Calculated properties

formula, symmetry, case, functional, remark, computed paramagnetic-phase band gap from dynamical mean-field theory [eV], DMFT mass enhancement, Sommerfeld parameter γ per f.u. in dynamical mean-field theory (DMFT) [mJ/(mol K²)], largest long-lived local moment of the paramagnet along a single axis from dynamical mean-field theory [μB], maximum instantaneous local moment along a single axis (DMFT) [μB]
Ge4 Sc1 Tm3 V4, #99, "double counting: fixed, bands: r2scan, kelvin: 600", "r2SCAN+DMFT at 600 K with a fixed double counting, paramagnetic", 4f levels left out; 4f moments left out, 0.0, 1.50, 55.5, 0.80, 2.03
Co3 Nb5, #123, "double counting: fixed, bands: pbesol, kelvin: 600", "PBEsol+DMFT at 600 K with a fixed double counting, paramagnetic", -, 0.0, 1.80, 57.1, 0.78, 1.77